First-principles data

With r2SCAN+rVV10 shifted to the HSE06 gap, we obtain for CsP (P2$_1$2$_1$2$_1$) a RI at 589 nm (along a) of 3.05, a n (E ∥ b, λ = 589 nm) of 2.78 and a refractive index along the c axis at 589 nm of 2.75.
Calculations on RbCuMoBr$_6$ (C2) with r2SCAN+U+rVV10 shifted to the HSE06 gap yield a n (λ = 589 nm, E at 14° to a) of 1.69, a n(589 nm) at 11° from c of 1.92 and a n (E ∥ b, λ = 589 nm) of 2.10.
With r2SCAN+rVV10 shifted to the HSE06 gap, we obtain for tetradymite-type Bi$_2$Te$_2$Se a n$_o$(589 nm) of 6.99 and a refractive index along the c axis at 589 nm of 5.86.
With r2SCAN shifted to the HSE06 gap + SOC, we obtain for Bi$_2$TeSeBr$_2$ (P3m1) a n$_o$(589 nm) of 3.79 and a refractive index along the c axis at 589 nm of 3.42.
With r2SCAN shifted to the HSE06 gap + SOC, we obtain for BiInF6 (R-3) a n$_o$(589 nm) of 1.62 and a refractive index along the c axis at 589 nm of 1.63.
Calculations on Np3Se5 (Pnma) with r2SCAN shifted to the HSE06 gap yield a RI at 589 nm (along a) of 3.04, a n (E ∥ b, λ = 589 nm) of 3.23 and a refractive index along the c axis at 589 nm of 3.24.
With r2SCAN shifted to the HSE06 gap, we obtain for Na$_4$CuAgP$_2$ (C2/m) an index of refraction at 589 nm for light polarized perpendicular to the ab-plane of 3.29, a n (E ∥ b, λ = 589 nm) of 2.81 and a RI at 589 nm (along a) of 3.81.
Calculations on Ca3YbN2I2 (P3m1) with r2SCAN shifted to the HSE06 gap yield a n$_o$(589 nm) of 2.39 and a refractive index along the c axis at 589 nm of 2.76.
With r2SCAN+rVV10 shifted to the HSE06 gap, we obtain for UO$_2$Br$_2$·3H$_2$O (P2$_1$/c) a n (λ = 589 nm, E at 6° to a) of 1.80, a n (E ∥ b, λ = 589 nm) of 1.81 and a n (λ = 589 nm, E nearly ⊥ ab) of 1.85.
Calculations on Cl8Co2K3Na (P-3m1, no. 164) with r2SCAN+U+rVV10 shifted to the HSE06 gap yield a n$_o$(589 nm) of 1.63 and a refractive index along the c axis at 589 nm of 1.66.
Calculations on CuScSe$_2$ (C2/m) with r2SCAN shifted to the HSE06 gap yield a n (E ∥ b, λ = 589 nm) of 3.80, a n (λ = 589 nm, E at 18° to a) of 3.82 and a n(589 nm) at 45° from c of 4.00.
Calculations on BaSnS$_3$ (C2/c) with r2SCAN+rVV10 shifted to the HSE06 gap yield a n(589 nm) at 34° from c of 2.68, a n (λ = 589 nm, E at 24° to a) of 2.89 and a n (E ∥ b, λ = 589 nm) of 3.03.